Calculated properties

[PET-OMat-S (machine-learned potential)] TaAl2W3 (P4/mmm): C44 = 73.09 GPa, Hill-averaged Poisson ratio = 0.341, vL (polycrystal) = 4.700 km s⁻¹, shear sound speed (polycrystalline) = 2.310 km s⁻¹, ΘD (elastic) = 305.9 K